Computed values

compound	space group	system	theory	result	experiment
RhClI2	C2/m	sheet, 1 layer	r²SCAN	CBM depth below vacuum 4.5 eV	-
zinc-blende GaN	F-43m	Sb substituting for Ga, 1 in 16	DD-RSH-CAM	computed largest energy gap near the Fermi level 1.890 eV; computed energy of the lowest unoccupied state relative to the highest occupied state 1.699 eV	undoped GaN (zinc blende, F-43m): band gap = 3.28 eV (direct)
cubic In3U	Pm-3m, No. 221	Si at the In position, sublattice concentration 1/24	GGA-PBEsol	a 4.539 angstrom; doped-site bond distance d_avg, averaged over the 12 nearest neighbours 3.163 angstrom; relative change in volume per atom -1.306 %	-
CoPd	-	(0001)-oriented slab, slab thickness ca. 8 Å, Miller indices {111} in the underlying cubic lattice, Ru substitution at the outermost Pd positions	r²SCAN	net magnetic moment μ 1.4 μB per atom	-